DFT-HSE06 gives K2CuMnBr6 [I4/m] a theoretical direct band gap of 1.34 eV.